Calculated properties

With DFT (r2SCAN), we obtain for interstitial H in C (Fd-3m) (charge 0, D3d symmetry) a mean distance from H to 2 C neighbours (for the defect's H) of 1.130 Å and a net spin moment of 1 μB.